Simulation summary

## free-standing (100) slab of polar orthorhombic (Pca21) ZrO2 with 2 cation layers, polar axis c, bare
r2SCAN+rVV10 results
remark: not checked against measurements; the film left that phase as it relaxed, and what it became depends on the search
excess stress per face along the cell's 5.06 Å edge (positive if tensile): 1.24 N/m
excess stress per face perpendicular to the cell's 5.06 Å edge (positive if tensile): 1.42 N/m
magnitude of the shear excess stress per face along the cell's 5.06 Å edge: 5.74 N/m

## a free-standing (001) film of 6 cation layers cut from tetragonal (P42/nmc) Hf0.5Zr0.5O2, indexed on a 3.6 × 3.6 × 5.2 Å cell, Hf and Zr in alternate planes, with 1 × (O replaced by 2 Cl) on each face per 26 Å² cell
r2SCAN+rVV10 results
remark: not checked against measurements; the film left that phase as it relaxed, and what it became depends on the search
excess stress per face along the cell's 5.06 Å edge (positive if tensile): -11.88 N/m
excess stress per face perpendicular to the cell's 5.06 Å edge (positive if tensile): -4.76 N/m
magnitude of the shear excess stress per face along the cell's 5.06 Å edge: 1.55 N/m